Calculated properties

Sc6WO12 in R-3, +1.8% shear strain between [1-100] and [0001]
functional: HSE06 hybrid DFT
theoretical VBM–CBM gap: 4.77 eV

indium manganese zinc fluoride (In2MnZnF6) in Fm-3m
functional: MN12-SX
theoretical VBM–CBM gap: 3.66 eV

barium strontium telluride (Ba4SrTe5) in R-3m, +3.6% strain along the [0001] axis, no transverse cell relaxation
functional: B3PW91
theoretical VBM–CBM gap: 2.81 eV

Pd-Au-In compound Pd4AuIn in P-1
functional: HSE06 hybrid DFT
theoretical VBM–CBM gap: 0.00 eV

antiperovskite Co4N, uniaxially strained by -1% along [111]
functional: r2SCAN meta-GGA
theoretical VBM–CBM gap: 0.00 eV

Mg2Zn2S3Te in P3m1
functional: DFT (PBEsol)
remark: doubtful: the gap is so narrow that the bands may be crossed or inverted
theoretical VBM–CBM gap: 0.07 eV

magnesium niobium sulfide (Mg2Nb2S7) in C2/m
functional: optB86b-vdW
theoretical VBM–CBM gap: 0.64 eV

Pt-Au-Cu compound PtAu2Cu in Cmmm
functional: DFT (PBEsol)
theoretical VBM–CBM gap: 0.00 eV